Relaxed structures from a DFT study of S on N's site next to a vacancy of N in GaN (P63mc)

They can include metastable forms and reference structures, such as a clean host or a free molecule. Learned potentials proposed many of the starting structures, and made any amorphous part.

A periodic cell (Ga150N148S, charge +2), relaxed in HSE06:
299
Lattice="15.9242 0 0 -7.9621 13.7908 0 0 0 15.534" pbc="T T T"
Ga 0 1.837 0.005
Ga 3.191 1.833 0.001
Ga 6.368 1.837 -0.001
Ga 9.545 1.839 0.006
Ga 12.726 1.835 0.02
Ga -1.591 4.598 0
Ga 4.783 4.6 0.002
Ga 7.958 4.598 0.002
Ga 11.133 4.603 0.009
Ga -3.193 7.361 0.005
Ga 0.001 7.365 0.006
Ga 3.191 7.358 0.003
Ga 6.369 7.354 0
Ga 9.55 7.355 0
Ga -4.778 10.111 0.001
Ga -1.593 10.115 0
Ga 1.592 10.114 0.001
Ga 4.777 10.108 0.003
Ga 7.962 10.107 0.002
Ga -6.367 12.862 0.002
Ga -3.183 12.87 -0.001
Ga -0.002 12.871 0.001
Ga 3.18 12.867 0.007
Ga 6.368 12.858 0.014
N 3.19 1.835 1.947
N 1.592 4.597 1.95
N -6.369 12.864 1.95
N -0.001 1.838 1.96
N 6.369 1.838 1.951
N 9.552 1.839 1.956
N 12.732 1.836 1.964
N -1.593 4.597 1.954
N 4.781 4.599 1.95
N 7.961 4.597 1.952
N 11.14 4.6 1.955
N -3.191 7.358 1.952
N 0 7.361 1.951
N 3.189 7.358 1.951
N 6.37 7.355 1.951
N 9.552 7.355 1.951
N -4.778 10.112 1.951
N -1.592 10.114 1.951
N 1.593 10.114 1.953
N 4.777 10.112 1.954
N 7.962 10.11 1.952
N -3.184 12.871 1.951
N 0 12.872 1.952
N 3.184 12.871 1.958
N 6.369 12.864 1.962
Ga 1.605 0.91 2.568
Ga 4.782 0.916 2.587
Ga 7.958 0.918 2.588
Ga 11.136 0.915 2.59
Ga 14.325 0.912 2.574
Ga 0.002 3.683 2.577
Ga 3.194 3.674 2.571
Ga 6.371 3.676 2.586
Ga 9.548 3.678 2.589
Ga 12.729 3.68 2.573
Ga -1.594 6.448 2.572
Ga 1.595 6.445 2.572
Ga 4.78 6.437 2.586
Ga 7.961 6.436 2.586
Ga 11.142 6.44 2.588
Ga -3.185 9.197 2.586
Ga 0 9.199 2.588
Ga 3.184 9.195 2.588
Ga 6.37 9.191 2.587
Ga 9.555 9.192 2.585
Ga -4.772 11.948 2.584
Ga 4.772 11.946 2.587
Ga 7.967 11.944 2.584
Ga -1.592 11.952 2.586
Ga 1.589 11.951 2.588
N 1.61 0.907 4.521
N 4.78 0.918 4.541
N 7.962 0.919 4.542
N 11.143 0.918 4.549
N 14.322 0.911 4.541
N 0.001 3.683 4.548
N 3.198 3.671 4.524
N 6.372 3.676 4.539
N 9.551 3.676 4.543
N 12.724 3.677 4.528
N 4.778 6.436 4.54
N 7.961 6.436 4.539
N 11.146 6.437 4.541
N -1.594 6.453 4.524
N 1.596 6.452 4.524
N -3.183 9.197 4.539
N 0.001 9.197 4.542
N 3.186 9.198 4.542
N 6.37 9.194 4.541
N 9.555 9.193 4.539
N -4.772 11.949 4.538
N 4.774 11.949 4.544
N 7.967 11.947 4.54
N -1.59 11.952 4.539
N 1.593 11.953 4.543
Ga 0.018 1.815 5.085
Ga 12.725 1.845 5.142
Ga -1.622 4.621 5.114
Ga 1.628 4.619 5.116
Ga 6.371 12.848 5.143
Ga 3.193 1.837 5.168
Ga 6.37 1.838 5.174
Ga 9.546 1.84 5.175
Ga 4.786 4.599 5.169
Ga 7.959 4.599 5.172
Ga 11.133 4.603 5.17
Ga -3.19 7.364 5.168
Ga 0.001 7.361 5.167
Ga 3.191 7.362 5.17
Ga 6.371 7.354 5.173
Ga 9.551 7.356 5.172
Ga -4.776 10.111 5.17
Ga -1.592 10.116 5.173
Ga 1.592 10.115 5.175
Ga 4.778 10.108 5.174
Ga 7.965 10.104 5.172
Ga -6.36 12.861 5.166
Ga -3.18 12.87 5.172
Ga -0.001 12.871 5.174
Ga 3.18 12.867 5.175
N 0.017 1.811 7.064
N 3.178 1.839 7.131
N 6.368 1.838 7.129
N 9.559 1.839 7.134
N 12.746 1.844 7.144
N -1.624 4.617 7.073
N 1.624 4.616 7.076
N 4.78 4.598 7.125
N 7.961 4.598 7.126
N 11.143 4.597 7.128
N -3.188 7.358 7.125
N 0.001 7.352 7.129
N 3.19 7.361 7.127
N 6.37 7.357 7.128
N 9.552 7.355 7.127
N -4.778 10.11 7.123
N -1.59 10.114 7.128
N 1.595 10.115 7.13
N 4.783 10.121 7.132
N 7.963 10.112 7.128
N -6.365 12.864 7.122
N -3.182 12.872 7.127
N 0.004 12.872 7.129
N 3.19 12.875 7.133
N 6.378 12.863 7.134
Ga 0.002 3.693 7.432
Ga 14.345 0.914 7.554
Ga 12.731 3.696 7.748
Ga 1.608 0.899 7.758
Ga 4.779 0.917 7.764
Ga 7.959 0.917 7.761
Ga 11.137 0.913 7.76
Ga 3.197 3.679 7.753
Ga 6.373 3.676 7.758
Ga 9.545 3.679 7.758
Ga 1.6 6.447 7.752
Ga 4.781 6.438 7.761
Ga 7.96 6.436 7.761
Ga 11.142 6.443 7.758
Ga -1.598 6.452 7.75
Ga -3.184 9.2 7.757
Ga 0.001 9.198 7.762
Ga 3.188 9.201 7.759
Ga 6.372 9.192 7.762
Ga 9.558 9.191 7.76
Ga -4.765 11.944 7.755
Ga 4.771 11.949 7.762
Ga 7.982 11.937 7.761
Ga -1.589 11.952 7.762
Ga 1.59 11.952 7.763
N 1.578 0.86 9.716
N 4.761 0.919 9.719
N 7.961 0.916 9.716
N 11.164 0.92 9.719
S -0.03 3.592 9.702
N 3.228 3.674 9.714
N 6.383 3.67 9.711
N 9.537 3.672 9.714
N 12.691 3.682 9.716
N 4.78 6.438 9.718
N 7.96 6.436 9.716
N 11.143 6.441 9.717
N -1.618 6.477 9.714
N 1.612 6.468 9.715
N -3.184 9.21 9.71
N 0.005 9.195 9.718
N 3.197 9.223 9.714
N 6.37 9.198 9.717
N 9.557 9.195 9.715
N -4.757 11.935 9.708
N 7.971 11.945 9.717
N -1.585 11.954 9.715
N 1.602 11.96 9.718
N 4.799 11.989 9.719
Ga -0.13 1.432 10.424
Ga 3.166 1.832 10.365
Ga 6.362 1.835 10.353
Ga 9.53 1.842 10.36
Ga 12.632 1.905 10.424
Ga 4.823 4.598 10.356
Ga 7.953 4.6 10.356
Ga 11.078 4.619 10.364
Ga 1.814 4.717 10.449
Ga -3.212 7.4 10.358
Ga 0.001 7.367 10.365
Ga 3.213 7.397 10.356
Ga 6.373 7.357 10.355
Ga 9.544 7.36 10.355
Ga -4.773 10.109 10.356
Ga -1.589 10.119 10.354
Ga 1.593 10.121 10.356
Ga 4.79 10.122 10.359
Ga 7.964 10.094 10.36
Ga -6.331 12.816 10.36
Ga 6.392 12.83 10.386
Ga -3.176 12.868 10.353
Ga 0.002 12.869 10.356
Ga 3.184 12.867 10.368
Ga -1.818 4.74 10.458
N -0.025 1.789 12.328
N 3.173 1.836 12.311
N 6.366 1.838 12.304
N 9.554 1.838 12.307
N 12.739 1.838 12.327
N 1.609 4.606 12.346
N 4.778 4.595 12.307
N 7.96 4.597 12.306
N 11.14 4.596 12.31
N -3.189 7.358 12.309
N -0.001 7.353 12.313
N 3.186 7.359 12.306
N 6.368 7.356 12.306
N 9.551 7.354 12.305
N -4.778 10.11 12.306
N -1.593 10.113 12.305
N 1.594 10.114 12.306
N 4.779 10.117 12.306
N 7.961 10.111 12.308
N -6.367 12.859 12.308
N -3.185 12.869 12.304
N 0.001 12.871 12.307
N 3.185 12.871 12.312
N 6.367 12.869 12.32
N -1.622 4.611 12.352
Ga 4.778 0.914 12.942
Ga 7.954 0.916 12.947
Ga -0.005 3.665 12.924
Ga 6.371 3.675 12.948
Ga 4.779 6.436 12.947
Ga 7.959 6.436 12.947
Ga -3.185 9.2 12.949
Ga 0 9.201 12.946
Ga 3.185 9.198 12.948
Ga 6.369 9.19 12.949
Ga 9.556 9.191 12.948
Ga -4.768 11.944 12.95
Ga 1.586 11.949 12.949
Ga -1.592 11.952 12.945
Ga 1.602 0.899 12.964
Ga 11.124 0.906 12.964
Ga 14.313 0.899 13.002
Ga 3.205 3.666 12.972
Ga 9.542 3.677 12.954
Ga 12.714 3.686 12.992
Ga 11.14 6.443 12.95
Ga -1.596 6.465 12.978
Ga 1.595 6.458 12.973
Ga 4.766 11.942 12.959
Ga 7.972 11.939 12.957
N 1.59 0.915 14.906
N 4.777 0.917 14.892
N 7.96 0.919 14.896
N 11.142 0.918 14.904
N 14.321 0.914 14.929
N -0.003 3.671 14.879
N 3.188 3.674 14.91
N 6.369 3.676 14.897
N 9.551 3.676 14.9
N 12.731 3.674 14.921
N -1.594 6.44 14.914
N 1.592 6.44 14.91
N 4.777 6.435 14.895
N 7.961 6.435 14.896
N 11.145 6.435 14.897
N -3.185 9.195 14.897
N 0 9.197 14.895
N 3.184 9.195 14.896
N 6.368 9.193 14.897
N 9.554 9.193 14.896
N -4.776 11.95 14.897
N 7.96 11.95 14.901
N -1.592 11.952 14.895
N 1.592 11.952 14.898
N 4.775 11.951 14.903
Ga 1.592 4.596 15.529

A periodic cell (Ga150N148S, charge +1, net moment 1 μB), relaxed in HSE06:
299
Lattice="15.9242 0 0 -7.9621 13.7908 0 0 0 15.534" pbc="T T T"
Ga -0.003 1.84 -0.001
Ga 12.738 1.838 -0.001
Ga -1.592 4.592 0.002
Ga 1.592 4.597 0
Ga 11.148 4.594 0.002
Ga 0.003 7.356 0.007
Ga 3.186 7.356 0.005
Ga 6.367 7.355 0.002
Ga 1.593 10.115 0.004
Ga 4.774 10.115 0.005
Ga 3.184 12.873 -0.001
Ga 6.364 12.873 0.001
N 3.18 1.848 1.946
N 6.372 1.848 1.943
N 9.557 1.846 1.948
N -3.18 7.349 1.943
N 9.554 7.347 1.941
N -1.581 10.131 1.934
N 7.948 10.119 1.941
N -6.384 12.883 1.934
N -3.185 12.894 1.923
N 0.009 12.885 1.943
N -0.005 1.841 1.951
N 12.737 1.839 1.952
N -1.593 4.595 1.953
N 1.59 4.602 1.952
N 4.776 4.603 1.95
N 7.963 4.6 1.95
N 11.149 4.601 1.955
N -0.002 7.364 1.963
N 3.183 7.36 1.958
N 6.368 7.358 1.955
N -4.775 10.117 1.961
N 1.586 10.116 1.961
N 4.769 10.115 1.959
N 3.183 12.873 1.953
N 6.365 12.872 1.954
Ga -3.152 9.186 2.534
Ga 9.529 9.182 2.538
Ga -4.78 11.989 2.528
Ga -1.592 11.978 2.544
Ga 1.589 0.929 2.579
Ga 4.777 0.939 2.573
Ga 7.965 0.932 2.579
Ga 11.145 0.921 2.586
Ga 14.328 0.921 2.587
Ga 0 3.679 2.585
Ga 3.183 3.686 2.584
Ga 6.369 3.686 2.581
Ga 9.556 3.682 2.586
Ga 12.738 3.676 2.588
Ga -1.589 6.43 2.586
Ga 1.592 6.439 2.589
Ga 4.774 6.439 2.588
Ga 7.958 6.435 2.584
Ga 11.149 6.438 2.584
Ga -0.006 9.203 2.594
Ga 3.176 9.196 2.595
Ga 6.36 9.195 2.587
Ga 1.592 11.955 2.587
Ga 4.773 11.954 2.589
Ga 7.957 11.956 2.581
N 1.591 0.926 4.535
N 4.773 0.947 4.526
N 7.965 0.939 4.532
N 11.143 0.918 4.54
N 14.329 0.917 4.541
N 0.002 3.676 4.537
N 3.182 3.689 4.537
N 6.369 3.69 4.534
N 9.559 3.688 4.54
N 12.736 3.675 4.541
N -1.589 6.428 4.537
N 1.588 6.442 4.54
N 4.773 6.443 4.542
N 7.961 6.441 4.539
N 11.154 6.45 4.544
N -3.14 9.195 4.5
N 6.36 9.197 4.544
N 9.532 9.185 4.498
N -4.78 11.991 4.485
N -1.6 12.015 4.493
N 1.585 11.95 4.543
N 4.772 11.952 4.543
N 7.962 11.951 4.541
N -0.036 9.21 4.571
N 3.163 9.199 4.552
Ga -4.772 10.122 4.874
Ga -3.194 12.908 5.145
Ga -0.006 1.84 5.17
Ga 9.559 1.849 5.172
Ga 12.735 1.835 5.175
Ga 3.179 1.855 5.169
Ga 6.372 1.856 5.164
Ga -1.592 4.586 5.171
Ga 1.589 4.601 5.174
Ga 4.775 4.604 5.173
Ga 7.963 4.6 5.17
Ga 11.151 4.603 5.178
Ga -3.168 7.354 5.175
Ga -0.005 7.351 5.178
Ga 3.179 7.357 5.179
Ga 6.366 7.356 5.175
Ga 9.554 7.352 5.169
Ga 1.568 10.115 5.193
Ga 4.761 10.115 5.175
Ga 7.952 10.114 5.167
Ga -1.603 10.204 5.162
Ga -6.377 12.883 5.162
Ga 0.007 12.896 5.157
Ga 3.179 12.871 5.176
Ga 6.363 12.871 5.176
N -0.013 1.833 7.123
N 3.181 1.847 7.127
N 9.557 1.839 7.126
N 12.73 1.822 7.128
N 6.383 1.859 7.118
N -1.587 4.546 7.123
N 1.595 4.58 7.128
N 4.778 4.601 7.128
N 7.963 4.586 7.123
N 11.15 4.597 7.133
N -3.139 7.287 7.126
N 0.021 7.293 7.126
N 9.537 7.315 7.129
N 3.183 7.352 7.133
N 6.367 7.354 7.132
S -4.624 10.063 7.143
N 4.737 10.11 7.13
N 7.931 10.108 7.13
N -6.391 12.901 7.124
N -3.18 12.944 7.106
N 0.001 12.882 7.112
N 3.167 12.855 7.13
N 6.364 12.86 7.131
N 1.506 10.088 7.151
Ga -1.602 11.965 7.685
Ga 7.964 0.933 7.762
Ga 11.139 0.907 7.764
Ga 14.323 0.912 7.765
Ga 1.574 0.955 7.766
Ga 4.797 0.982 7.766
Ga 0.006 3.66 7.768
Ga 3.189 3.682 7.767
Ga 6.371 3.687 7.765
Ga 9.558 3.676 7.765
Ga 12.734 3.658 7.766
Ga -1.558 6.353 7.768
Ga 1.613 6.409 7.773
Ga 4.774 6.436 7.769
Ga 7.941 6.401 7.769
Ga 11.16 6.435 7.777
Ga -0.054 9.106 7.829
Ga 3.145 9.185 7.773
Ga 6.319 9.19 7.769
Ga 1.574 11.938 7.769
Ga 4.764 11.949 7.768
Ga 7.954 11.952 7.776
Ga -2.674 9.011 7.897
Ga 9.366 9.07 7.856
Ga -4.775 12.201 7.851
N 1.593 0.919 9.718
N 4.784 0.92 9.715
N 7.96 0.915 9.712
N 11.145 0.914 9.716
N 14.331 0.915 9.718
N 0.005 3.669 9.72
N 3.19 3.674 9.719
N 6.371 3.678 9.716
N 9.554 3.674 9.717
N 12.74 3.67 9.719
N -1.583 6.417 9.725
N 1.6 6.424 9.725
N 4.778 6.434 9.721
N 7.962 6.432 9.722
N 11.151 6.434 9.728
N 3.186 9.188 9.722
N 6.366 9.193 9.72
N -1.593 11.921 9.661
N 1.593 11.944 9.718
N 4.775 11.948 9.719
N 7.964 11.949 9.725
N -3.146 9.171 9.784
N 0.026 9.178 9.777
N 9.535 9.179 9.759
N -4.777 11.977 9.754
Ga -4.764 10.105 10.338
Ga 0 12.864 10.335
Ga -0.004 1.835 10.36
Ga 3.187 1.838 10.357
Ga 6.376 1.843 10.356
Ga 9.555 1.835 10.353
Ga 12.737 1.832 10.355
Ga -1.59 4.579 10.364
Ga 1.597 4.587 10.362
Ga 4.779 4.596 10.357
Ga 7.963 4.591 10.359
Ga 11.148 4.587 10.356
Ga -3.175 7.323 10.39
Ga 0.009 7.329 10.38
Ga 9.555 7.33 10.385
Ga 3.187 7.35 10.363
Ga 6.368 7.352 10.36
Ga -1.562 10.11 10.402
Ga 1.61 10.112 10.374
Ga 4.773 10.111 10.36
Ga 7.943 10.118 10.383
Ga -6.386 12.883 10.383
Ga -3.159 12.875 10.361
Ga 3.183 12.87 10.356
Ga 6.363 12.87 10.357
N -0.001 1.835 12.309
N 3.185 1.838 12.305
N 6.372 1.841 12.304
N 9.556 1.837 12.304
N 12.739 1.835 12.307
N -1.591 4.59 12.313
N 1.594 4.593 12.312
N 4.779 4.597 12.308
N 7.964 4.596 12.309
N 11.148 4.592 12.308
N -3.18 7.344 12.331
N 0.003 7.346 12.325
N 9.556 7.349 12.325
N 3.186 7.354 12.314
N 6.37 7.354 12.31
N -4.774 10.111 12.295
N -1.582 10.118 12.337
N 1.6 10.114 12.322
N 4.777 10.112 12.311
N 7.959 10.113 12.323
N -6.373 12.872 12.322
N -3.174 12.871 12.306
N -0.001 12.869 12.291
N 3.184 12.87 12.307
N 6.367 12.87 12.308
Ga 1.592 0.925 12.947
Ga 4.78 0.925 12.938
Ga 7.964 0.919 12.935
Ga 11.147 0.918 12.943
Ga 14.33 0.918 12.946
Ga 0.002 3.673 12.949
Ga 3.187 3.677 12.945
Ga 6.371 3.679 12.944
Ga 9.555 3.675 12.944
Ga 12.739 3.672 12.947
Ga 4.778 6.435 12.948
Ga 7.958 6.432 12.95
Ga -3.183 9.191 12.944
Ga 9.557 9.194 12.945
Ga -4.774 11.95 12.936
Ga 1.593 11.953 12.944
Ga 4.775 11.951 12.947
Ga -1.585 6.424 12.959
Ga 1.598 6.43 12.955
Ga 11.148 6.424 12.954
Ga 0.013 9.187 12.954
Ga 3.189 9.192 12.954
Ga 6.364 9.19 12.951
Ga -1.583 11.958 12.953
Ga 7.955 11.954 12.951
N 1.592 0.925 14.895
N 4.777 0.929 14.886
N 7.964 0.924 14.888
N 11.146 0.919 14.896
N 14.33 0.919 14.898
N 0.001 3.677 14.899
N 3.185 3.681 14.896
N 6.37 3.682 14.895
N 9.555 3.679 14.896
N 12.739 3.676 14.899
N -1.587 6.432 14.907
N 1.594 6.436 14.905
N 4.776 6.438 14.899
N 7.958 6.436 14.899
N 11.148 6.432 14.901
N -3.184 9.195 14.899
N 0.005 9.192 14.902
N 3.184 9.195 14.905
N 6.364 9.193 14.9
N 9.555 9.195 14.9
N -4.777 11.953 14.891
N -1.587 11.961 14.898
N 1.592 11.953 14.896
N 4.775 11.951 14.899
N 7.956 11.955 14.897
Ga 3.184 1.845 15.528
Ga 6.372 1.844 15.524
Ga 9.556 1.841 15.529
Ga 4.777 4.6 15.532
Ga 7.963 4.597 15.532
Ga -3.183 7.349 15.524
Ga 9.554 7.349 15.523
Ga -4.776 10.115 15.526
Ga -1.584 10.118 15.516
Ga 7.954 10.116 15.523
Ga -6.376 12.878 15.517
Ga -3.184 12.884 15.51
Ga 0.008 12.881 15.527

A periodic cell (Ga150N148S), relaxed in HSE06:
299
Lattice="15.9242 0 0 -7.9621 13.7908 0 0 0 15.534" pbc="T T T"
Ga 0 1.808 0.005
Ga 3.188 1.819 0.002
Ga 12.736 1.819 0.002
Ga -1.617 4.514 0.032
Ga 1.617 4.514 0.032
Ga 4.777 4.589 0.002
Ga 7.962 4.595 -0.001
Ga 11.147 4.589 0.002
Ga -3.19 7.336 0.013
Ga 3.19 7.336 0.013
Ga -1.784 10.211 0.048
Ga 1.784 10.211 0.048
Ga 0 7.06 0.119
N 6.368 1.839 1.948
N 9.556 1.839 1.948
N -4.783 10.109 1.946
N 4.783 10.109 1.946
N -6.371 12.863 1.949
N -3.189 12.871 1.943
N 0 12.873 1.94
N 3.189 12.871 1.943
N 6.371 12.863 1.949
N 0 1.822 1.96
N 3.184 1.829 1.956
N 12.74 1.829 1.956
N -1.594 4.568 1.983
N 1.593 4.568 1.983
N 4.775 4.592 1.958
N 7.962 4.595 1.954
N 11.149 4.592 1.958
N 0 7.321 2.014
N 6.37 7.35 1.95
N 9.554 7.35 1.95
N -3.19 7.351 1.968
N 3.189 7.351 1.968
N -1.608 10.118 1.959
N 1.608 10.118 1.959
N 7.962 10.107 1.95
Ga 1.593 0.909 2.593
Ga 4.778 0.92 2.588
Ga 7.962 0.927 2.581
Ga 11.146 0.92 2.588
Ga 14.331 0.909 2.593
Ga 0 3.655 2.614
Ga 3.192 3.663 2.606
Ga 6.37 3.678 2.591
Ga 9.554 3.678 2.591
Ga 12.732 3.663 2.606
Ga -1.616 6.409 2.616
Ga 1.616 6.409 2.616
Ga 4.784 6.429 2.595
Ga 7.962 6.433 2.591
Ga 11.14 6.429 2.595
Ga -3.206 9.182 2.6
Ga 0 9.187 2.568
Ga 3.205 9.182 2.6
Ga 6.374 9.186 2.589
Ga 9.55 9.186 2.589
Ga -4.781 11.948 2.584
Ga 4.78 11.948 2.584
Ga 7.962 11.945 2.588
Ga -1.595 11.971 2.588
Ga 1.594 11.971 2.588
N 1.593 0.918 4.545
N 4.776 0.927 4.538
N 7.962 0.932 4.532
N 11.148 0.927 4.538
N 14.331 0.918 4.545
N 6.369 3.683 4.543
N 9.555 3.683 4.543
N 4.779 6.436 4.547
N 7.962 6.439 4.545
N 11.144 6.436 4.547
N -3.194 9.192 4.539
N 0 9.204 4.518
N 3.194 9.192 4.539
N 6.371 9.192 4.541
N 9.552 9.192 4.541
N 7.962 11.95 4.54
N -4.779 11.953 4.534
N -1.595 11.969 4.527
N 1.595 11.969 4.527
N 4.779 11.953 4.534
N 0 3.674 4.563
N 3.187 3.679 4.556
N 12.737 3.679 4.556
N -1.598 6.432 4.556
N 1.598 6.432 4.556
Ga -1.604 10.127 5.144
Ga 1.604 10.127 5.144
Ga 0 1.835 5.188
Ga 3.183 1.841 5.184
Ga 6.368 1.846 5.176
Ga 9.555 1.846 5.176
Ga 12.741 1.841 5.184
Ga -1.593 4.596 5.196
Ga 1.592 4.596 5.196
Ga 4.778 4.6 5.189
Ga 7.962 4.601 5.182
Ga 11.146 4.6 5.189
Ga -3.188 7.353 5.186
Ga 0 7.358 5.163
Ga 3.188 7.353 5.186
Ga 6.369 7.355 5.186
Ga 9.554 7.355 5.186
Ga -4.784 10.117 5.176
Ga 4.784 10.117 5.176
Ga 7.962 10.112 5.179
Ga -6.371 12.871 5.178
Ga -3.193 12.881 5.17
Ga 0 12.887 5.162
Ga 3.193 12.881 5.17
Ga 6.371 12.871 5.178
N 0 1.843 7.137
N 3.178 1.852 7.134
N 6.367 1.852 7.128
N 9.557 1.852 7.128
N 12.746 1.852 7.134
N -1.587 4.613 7.145
N 1.587 4.613 7.145
N 4.774 4.608 7.14
N 7.962 4.605 7.135
N 11.15 4.608 7.14
N -3.179 7.358 7.133
N 0 7.384 7.108
N 3.178 7.358 7.133
N 6.365 7.357 7.14
N 9.559 7.357 7.14
N -4.785 10.12 7.124
N -1.621 10.147 7.08
N 1.621 10.147 7.08
N 4.785 10.12 7.124
N 7.962 10.114 7.131
N -6.372 12.875 7.129
N -3.199 12.892 7.116
N 0 12.895 7.106
N 3.199 12.892 7.116
N 6.372 12.875 7.129
Ga -3.19 9.199 7.745
Ga 3.19 9.199 7.745
Ga 0 9.252 7.662
Ga -1.599 11.983 7.73
Ga 1.598 11.983 7.73
Ga 1.591 0.923 7.77
Ga 4.772 0.936 7.764
Ga 7.962 0.938 7.761
Ga 11.152 0.936 7.764
Ga 14.333 0.923 7.77
Ga 0 3.682 7.777
Ga 3.178 3.691 7.775
Ga 6.367 3.69 7.771
Ga 9.557 3.69 7.771
Ga 12.746 3.691 7.775
Ga 4.766 6.445 7.785
Ga 7.962 6.443 7.776
Ga 11.158 6.445 7.785
Ga -1.575 6.458 7.779
Ga 1.575 6.458 7.778
Ga 6.37 9.197 7.77
Ga 9.554 9.197 7.77
Ga -4.779 11.958 7.763
Ga 4.778 11.958 7.763
Ga 7.962 11.953 7.766
N 0 9.358 9.556
N 1.592 0.918 9.721
N 4.769 0.946 9.715
N 7.962 0.949 9.712
N 11.155 0.946 9.715
N 14.332 0.918 9.721
N 0 3.674 9.723
N 3.172 3.696 9.724
N 6.364 3.696 9.723
N 9.56 3.696 9.723
N 12.752 3.696 9.724
N 7.962 6.447 9.73
N -1.545 6.469 9.737
N 1.545 6.469 9.737
N 4.749 6.451 9.74
N 11.175 6.451 9.74
N -3.192 9.193 9.693
N 3.192 9.193 9.693
N 6.369 9.195 9.721
N 9.555 9.195 9.721
N 7.962 11.95 9.718
N -4.776 11.955 9.715
N -1.607 12.021 9.674
N 1.606 12.021 9.674
N 4.776 11.955 9.715
Ga -1.628 10.183 10.249
Ga 1.628 10.183 10.249
Ga 0 7.534 10.347
Ga -4.774 10.112 10.35
Ga 4.774 10.112 10.35
Ga -3.197 12.9 10.345
Ga 0 12.899 10.331
Ga 3.197 12.9 10.345
Ga 0 1.837 10.359
Ga 3.174 1.855 10.356
Ga 6.365 1.857 10.352
Ga 9.559 1.857 10.352
Ga 12.75 1.855 10.356
Ga -1.575 4.616 10.369
Ga 1.574 4.616 10.369
Ga 4.765 4.608 10.363
Ga 7.962 4.607 10.358
Ga 11.159 4.608 10.363
Ga -3.135 7.361 10.388
Ga 3.135 7.361 10.388
Ga 6.356 7.356 10.363
Ga 9.568 7.356 10.363
Ga 7.962 10.11 10.354
Ga -6.37 12.869 10.353
Ga 6.37 12.869 10.353
N -1.625 10.162 12.207
N 1.624 10.162 12.207
N 0 1.79 12.31
N 3.186 1.819 12.307
N 6.368 1.848 12.306
N 9.556 1.848 12.306
N 12.738 1.819 12.307
N -1.596 4.52 12.309
N 1.596 4.52 12.309
N 4.767 4.595 12.315
N 7.962 4.599 12.31
N 11.157 4.595 12.315
N -3.04 7.315 12.348
N 3.039 7.315 12.348
N 6.338 7.34 12.316
N 9.586 7.34 12.316
Ga 0 9.066 12.294
N -4.761 10.088 12.304
N 4.761 10.088 12.304
N 7.962 10.094 12.306
N -6.366 12.846 12.306
N 6.365 12.846 12.306
N -3.187 12.876 12.299
N 0 12.887 12.291
N 3.187 12.876 12.299
Ga 1.598 0.895 12.942
Ga 4.78 0.918 12.935
Ga 7.962 0.931 12.934
Ga 11.144 0.918 12.935
Ga 14.325 0.895 12.942
Ga 0 3.623 12.945
Ga 3.187 3.656 12.945
Ga 6.366 3.688 12.944
Ga 9.558 3.688 12.944
Ga 12.737 3.656 12.945
Ga 4.705 6.434 12.947
Ga 7.962 6.436 12.941
Ga 11.219 6.434 12.947
Ga -3.141 9.173 12.916
Ga 3.141 9.173 12.916
Ga 6.361 9.181 12.937
Ga 9.563 9.181 12.937
Ga -4.767 11.933 12.932
Ga 4.767 11.933 12.932
Ga 7.962 11.934 12.939
Ga -1.587 11.953 12.911
Ga 1.587 11.953 12.911
Ga -1.339 6.335 13.021
Ga 1.339 6.335 13.021
S 0 9.112 14.692
N 1.596 0.901 14.898
N 4.78 0.924 14.89
N 7.962 0.919 14.89
N 11.144 0.924 14.89
N 14.328 0.901 14.898
N 0 3.642 14.912
N 3.203 3.643 14.902
N 12.721 3.643 14.902
N 6.372 3.677 14.898
N 9.552 3.677 14.898
N 4.774 6.427 14.901
N 7.962 6.43 14.895
N 11.149 6.427 14.901
N -3.229 9.181 14.887
N 3.229 9.181 14.887
N 6.383 9.18 14.891
N 9.54 9.18 14.891
N -4.779 11.943 14.891
N 4.778 11.943 14.891
N 7.962 11.939 14.894
N -1.611 11.98 14.88
N 1.611 11.98 14.88
N -1.636 6.347 14.988
N 1.636 6.347 14.988
Ga 6.371 1.841 15.528
Ga 9.553 1.841 15.528
Ga 6.369 7.343 15.527
Ga 9.554 7.343 15.527
Ga -4.816 10.104 15.524
Ga 4.815 10.104 15.524
Ga 7.962 10.102 15.53
Ga -6.373 12.858 15.529
Ga -3.206 12.896 15.523
Ga 0 12.876 15.522
Ga 3.205 12.896 15.523
Ga 6.373 12.858 15.529
